{"formula": "4H-SiC", "sg": "P63mc", "case": "Au on Si's site, 4H polytype, hexagonal (h) Si site, neutral, 3 unpaired electrons, averaged over directions", "xc": "PBEsol (partly with r2SCAN force constants) + T-matrix and Boltzmann transport", "remark": "the same calculation in r2SCAN missed its lab check; leaves out scattering by the defect's spin or reorientation; from a small supercell, whose images affect the defect strongly", "threshold defect concentration (10% decrease in lattice thermal conductivity κ_lat, 300 K) [cm⁻³]": 1.8e+18, "threshold defect concentration (50% decrease in lattice thermal conductivity κ_lat, 300 K) [cm⁻³]": 3.3e+19}
{"formula": "indium gallium zinc oxide", "sg": "#160", "case": "vacant O lattice site, ordered structure, O site coordinated by 1 Ga and 3 In, +2 charge state, electron-phonon scattering neglected, directionally averaged", "xc": "PBEsol (partly with r2SCAN force constants) + T-matrix and Boltzmann transport", "remark": "the same calculation in r2SCAN missed its lab check on dopants that give free carriers; the defect's scattering is probably a little low; the real, disordered material conducts heat much less well; a lower structure may have been missed; this charge state may not be the stable one", "threshold defect concentration (10% decrease in lattice thermal conductivity κ_lat, 300 K) [cm⁻³]": 5.1e+19}
{"formula": "indium phosphide", "case": "Na replacing In, q = -2, without phonon-carrier scattering", "xc": "PBEsol (partly with r2SCAN force constants) + T-matrix and Boltzmann transport", "remark": "the same calculation in r2SCAN missed its lab check on dopants that give free carriers; the defect's scattering is probably a little low", "threshold defect concentration (10% decrease in lattice thermal conductivity κ_lat, 300 K) [cm⁻³]": 9.3e+17, "threshold defect concentration (50% decrease in lattice thermal conductivity κ_lat, 300 K) [cm⁻³]": 2e+19}